transition-state theory on rev-vdW-DF2//r2SCAN+rVV10 predicts that pentakis(dimethylamido)tantalum adsorbed on a full inhibitor layer of aniline (bound by aniline → C6H6N* + ½ H2; 5.4 per nm²), less one molecule per cell, on bare Cu(111) (1.48 nm² cell, gas at 10 Pa) (remark: not checked against measurements; with estimated vibrations) has a log10 of the equilibrium fractional coverage by the intact molecule, ignoring reactions (250 °C) of -11.1.
transition-state theory on r2SCAN+rVV10 gives HfCl4 adsorbed on a full inhibitor layer of 1,2-ethanedithiol (bound by ethanedithiol + OH* → C2H5S2* + H2O; 3.3 per nm²), less one molecule per cell, on amorphous HfO2 surface with an OH density of 6.7 nm⁻² (1.19 nm² cell, gas at 10 Pa) (remark: not checked against measurements; one patch of a glass that a learned potential made; with estimated vibrations) a log10 of the equilibrium fractional coverage by the intact molecule, ignoring reactions (250 °C) of -1.1.
transition-state theory on r2SCAN+rVV10 gives tricarbonyl(trimethylenemethane)ruthenium adsorbed on α-cristobalite SiO2(101) with a surface NH2 density of 4.9 nm⁻² (1.63 nm² cell, gas at 10 Pa) (remark: not checked against measurements; the slab has a lower form; the surface is metastable, as it has a lower form) a log10 of the equilibrium fractional coverage by the intact molecule, ignoring reactions (250 °C) of -8.3.
transition-state theory on r2SCAN+rVV10 gives SiH3(NSi2H6) adsorbed on a full inhibitor layer of aniline (bound by aniline → C6H6N* + ½ H2; 4.5 per nm²) on pristine TiN(100) (1.78 nm² cell, gas at 10 Pa) (remark: not checked against measurements; its electronic state is in doubt; with estimated vibrations) a log10 of the equilibrium fractional coverage by the intact molecule, ignoring reactions (250 °C) of -9.6.
transition-state theory on optB88-vdW//r2SCAN+rVV10 gives H2O adsorbed on a full inhibitor layer of benzenethiol (bound by PhSH → C6H5S* + ½ H2; 2.0 per nm²) on clean W(110) (1.48 nm² cell, gas at 10 Pa) (remark: r2SCAN+rVV10 missed its lab check on layers' densities and losses) a log10 of the equilibrium fractional coverage by the intact molecule, ignoring reactions (250 °C) of -7.8.
transition-state theory on rev-vdW-DF2//r2SCAN+rVV10 gives tetrakis(dimethylamido)hafnium adsorbed on a full inhibitor layer of 1,3-diisopropylimidazol-2-ylidene (bound by IiPr → C9H15N2* + ½ H2; 1.9 per nm²) on clean Ru(0001) (1.57 nm² cell, gas at 10 Pa) (remark: not checked against measurements; with estimated vibrations) a log10 of the equilibrium fractional coverage by the intact molecule, ignoring reactions (250 °C) of -10.0.
transition-state theory on ωB97M-V//r2SCAN+rVV10 gives HfCl4 adsorbed on a full inhibitor layer of octylphosphonic acid (bound by OctPO3H2 + NH2* → PC8H18O3* + NH3; 4.3 per nm²) on NH2/NH-terminated amorphous Si3N4 (4.3 NH2/nm², 4.3 NH/nm²) (1.16 nm² cell, gas at 10 Pa) (remark: not checked against measurements; one patch of a glass that a learned potential made; the slab has a lower form; with estimated vibrations) a log10 of the equilibrium fractional coverage by the intact molecule, ignoring reactions (250 °C) of -8.1.
transition-state theory on r2SCAN+rVV10 gives MoO2Cl2 adsorbed on a full inhibitor layer of aniline (bound by aniline → C6H6N* + H*; 3.6 per nm²) on CoSi2(111) (bare, Si-Co-Si termination) (1.10 nm² cell, gas at 10 Pa) (remark: not checked against measurements; with estimated vibrations) a log10 of the equilibrium fractional coverage by the intact molecule, ignoring reactions (400 °C) of -8.8.
transition-state theory on r2SCAN+rVV10 gives Mo(CO)6 adsorbed on Co(0001) precovered with one monolayer of H in threefold fcc hollows (0.84 nm² cell, gas at 10 Pa) (remark: not checked against measurements; another reaction may be faster) a log10 of the equilibrium fractional coverage by the intact molecule, ignoring reactions (250 °C) of -8.9.
transition-state theory on optB88-vdW//r2SCAN+rVV10 gives H2 adsorbed on Cu2O(100) with 5.6 bridging OH per nm² (a model of copper's native oxide), carrying the product of O-H* + CoCp2 → O-Co(C5H5)* + CpH (1.43 nm² cell, gas at 10 Pa) (remark: not checked against measurements; a bond of the adsorbed molecule is much longer than in the gas; the precursor's own reaction is doubtful) a log10 of the equilibrium fractional coverage by the intact molecule, ignoring reactions (250 °C) of -9.1.